transition-state theory on r²SCAN+rVV10 run on clean Cu(111) surface, methoxo(methyl)bis(methylcyclopentadienyl)hafnium adsorbed on a full inhibitor layer of butanethiol (bound by BuSH → C4H9S* + ½ H2; 6.1 per nm²), surface cell area 1.48 nm², p = 10 Pa (remark: not checked against measurements; with estimated vibrations) finished: log10(equilibrium coverage) of the molecularly adsorbed species at 250 °C, as a fraction of sites and with reactions neglected = -10.5
harmonic transition-state theory on rev-vdW-DF2 run on bond scission of adsorbed MoOBr4 that gives MoBr4* and O* on molybdenum (321) (remark: this method missed its lab check on barriers; only an estimate, as no saddle converged; further bonds break past the saddle) finished: log10 of the rate constant of the forward reaction in s⁻¹ at 200 °C = 9.6, log10 of the rate constant of the forward reaction in s⁻¹ at 300 °C = 10.1, log10 of the rate constant of the forward reaction in s⁻¹ at 400 °C = 10.4, 300 °C reverse rate constant per site at unit coverages, log10(k/s⁻¹) = -4.0, base-10 logarithm of the reactive sticking coefficient at 300 °C = 0.0
rev-vdW-DF2 on r²SCAN+rVV10 geometries run on non-crystalline HfSiO4, reaction Hf-O + H2O → Hf-OH + H-O of one molecule with one Hf-O bond, at a 1.98 Å scissile bond chosen as representative, where the attacked hafnium has 6 O ligands and the leaving oxygen binds 1 Si and 1 Hf at 134° to the bond (remark: barely checked against measurements; a learned potential made the glass; other bonds change too; probably about 0.2 eV too low, to judge by coupled cluster on molecules; the search is unsure in glasses with a metal; the attacked bond doesn't fully break) finished: E_TS (vs. free gas + empty glass) = 0.52 eV
B2GP-PLYP-D3(BJ)//ωB97X-D3(BJ) run on gas-phase ion-pair formation e⁻ + ZnEt(SMe) → Zn(SMe)⁻ + C2H5⁺ + e⁻ (remark: not checked against measurements) finished: thermochemical threshold at 0 K = 9.23 eV